Simulation summary

Q: What does r2SCAN give for NdRh2In7 (I4/mmm) (remark: 4f moments left out)?
A: The magnetization M is 0.0 μ_B/atom.

Q: What does HSE06 give for rhombohedral Cu2AlRhO4 (R-3m)?
A: The computed E_g^dir is 3.42 eV.

Q: What does RPBE give for the (0001) rhombohedral Li3Sr3Zn2P2 surface (R3m)?
A: The E_a(N2(g) dissociative adsorption, RPBE) is 1.28 eV, the dissociation barrier of adsorbed N2 (RPBE) is 1.49 eV, the RPBE transition-state energy for N2 dissociation is 1.28 eV, the RPBE E_ads(N2, molecular) is -0.21 eV and the DFT-RPBE energy of side-by-side N2 dissociation products is -0.02 eV.

Q: What does r2SCAN give for rhombohedral KBa4B3N6 (R-3m)?
A: The formation energy from the elements is -1.1 eV atom⁻¹.

Q: What does r2SCAN give for Hf2Ir5Au (P4/mmm)?
A: The crystal density is 20.18 g/cm^3, the formation energy ΔE_cp relative to the most competing phases is 23 meV per atom, the atomisation energy per atom is 7.25 eV atom⁻¹ and the DOS at the Fermi level is 0.48 per eV per atom.

Task: estimate the PBE result for tetragonal Pt2HgIn (I4/mmm).
Answer: formation energy from the elements -0.2 eV atom⁻¹

Q: What does a fit to the RPA's screening (on r2SCAN's bands) give for trigonal Li4TeI2 (P-3m1)?
A: The inverse screening radius is 1.11 Å⁻¹.

Q: What does HSE06 give for tetragonal CuBeBr3 (P4_2/mnm)?
A: The computed E_g^dir is 4.13 eV.

Task: estimate the r2SCAN result for the (10-10) surface of MgAu3 (P63/mmc).
Answer: surface energy γ 0.9 J/m^2

Task: estimate the PBE result for tetragonal NiCu2Zn (P4/mmm).
Answer: crystal density 8.68 g/cm^3, formation energy ΔE_cp relative to the most competing phases 2 meV per atom, atomisation energy per atom 3.35 eV atom⁻¹ and DOS at the Fermi level 0.27 per eV per atom

Task: estimate the LDA result for trigonal Zr3Sn2C2 (P-3m1) (compare: mixture).
Answer: computed E_g (LDA) 0.00 eV

Q: What does r2SCAN give for BaTh3Au2 (P4/mmm)?
A: The mean atomic volume is 30 Å3/atom.